Calculated properties

tetragonal KNaTlPO4 (#82) | HSE06 | mean atomic volume: 16.3 Å3/atom
cubic TiRuCoGe (#216) | PET-OMat-S (machine-learned potential) | mean atomic volume: 13.4 Å3/atom
monoclinic Ca2Cu2Ga (#15) | r²SCAN | mean atomic volume: 20.4 Å3/atom
hexagonal Y2Pd6Sb3 (#189) | MACE-MPA-0 (machine-learned potential) | mean atomic volume: 20.7 Å3/atom
V6FeIr (Pm-3) | HSE06 | mean atomic volume: 12.7 Å3/atom
rhombohedral Ir4Sb4Se3S (#146) | PBEsol | mean atomic volume: 19.3 Å3/atom
hexagonal HfAgZn (#189) | r²SCAN | mean atomic volume: 17.5 Å3/atom
Zr2TiPd5 (I4/mmm) | PET-OMat-S (machine-learned potential) | mean atomic volume: 17.2 Å3/atom